Al3In3P4As2 (space group No. 8) (with the lattice vectors of In3Ga3P4As2) was studied in DFT-PBE, where its computed minimum vertical band gap equals 1.133 eV.